Computed values

Task: estimate the PBE+D3(BJ) result for ordered Mg₃PSb₀.₅As₀.₅ in C2/m (remark: doubtful: the cell and its end members may not have kept one structure).
Answer: Mg₃PAs–Mg₃PSb mixing energy (Cmme endmembers as reference) 3.444 meV per atom